DFT results

Crystal; Case; Functional; Remark; Passivation reaction energy (negative if exothermic) exchanging atoms with N2 molecules and graphite (Fermi level at mid-gap of 4H-SiC) [eV]
C DB (three Si back bonds) with the DB atom replaced by N near the interface of SiO2 on the (0001) and (000-1) faces of 4H-SiC; 0.9 Å into the 4H-SiC from its (000-1) carbon-face interface with SiO2 (interface 2); HISS; "one site in one model; not checked against measurements"; -3.27